Computed values

1. Ge6SSeTe4 in P3m1, No. 156, -1% biaxial strain in the (0001) plane: rVV10 volume 27.0 Å3/atom
2. molybdenum tungsten germanide (MoWGe4) in Cmmm, No. 65: r²SCAN+SOC volume 15.1 Å3/atom
3. Ga2AlAsSb2 in P3m1, No. 156, +2.25% uniaxial strain along [0001]: HSE06 volume 27.5 Å3/atom
4. AsS2 in C2, No. 5: r²SCAN+D3(BJ) volume 23.5 Å3/atom